{"formula": "CH3CHCHC adsorbed on W(110)", "xc": "rev-vdW-DF2", "shortest adsorbate-to-substrate C–W bond distance [Å]": 2.10, "shortest adsorbate-to-substrate H–W bond distance [Å]": 2.03, "length of the longest C-C bond within the adsorbed species [Å]": 1.51, "longest carbon-hydrogen bond length in the adsorbate [Å]": 1.16}